Simulation summary

[DFT (LDA)] ScTe2 [P-1]: volume = 27.9 Å³ per atom
[hybrid DFT (HSE06)] ZnAlGaSe2STe [#1]: volume = 25.3 Å³ per atom
[PET-MAD-S 1.6 (machine-learned potential)] SrYIr4 [F-43m]: shear modulus (Hill average) = 54.94 GPa, Young's modulus (Hill average) = 148.6 GPa, elastic constant C11 = 222.6 GPa, elastic constant C12 = 140.0 GPa, elastic constant C44 = 66.50 GPa, Poisson's ratio (Hill average) = 0.352
[DFT-PBEsol] NaIn3P2S2 [#115]: hole mass (harmonic mean over directions) = 0.330 m_e, shear modulus (Hill average) = 15.94 GPa, Young's modulus (Hill average) = 43.01 GPa, elastic constant C11 = 89.06 GPa, elastic constant C12 = 19.59 GPa